Simulation summary

## silver lithium gallium fluoride (Ag2LiGaF6) (#225), fixed K2LiGaF6 cell
DFT-PBEsol results
wavenumber of the lowest-lying optical phonon at the Brillouin zone centre (negative if imaginary): -112.4 1/cm
average electronic part of the relative permittivity: 2.915
n_∞ (orientational average): 1.707
extraordinary minus ordinary refractive index: 0.000

## SrSnSO6 (P312)
SevenNet-l3i5+D3(BJ) (machine-learned potential) results
wavenumber of the lowest-lying optical phonon at the Brillouin zone centre (negative if imaginary): 110.2 1/cm

## ordered Ge0.5Si0.5MoSb (#115)
DFT-PBEsol results
wavenumber of the lowest-lying optical phonon at the Brillouin zone centre (negative if imaginary): 105.6 1/cm

## KBiSTe (#160)
DFT-r2SCAN results
wavenumber of the lowest-lying optical phonon at the Brillouin zone centre (negative if imaginary): 58.77 1/cm
lattice thermal conductivity at 300 K, averaged over x, y and z: 1.205 W/m·K
phonon thermal conductivity κ_ph in the plane normal to c at 300 K: 1.383 W/m·K
lattice thermal conductivity in the c direction at 300 K: 0.849 W/m·K
Tr(κ_L)/3 at 300 K with zero isotopic mass variance: 1.207 W/m·K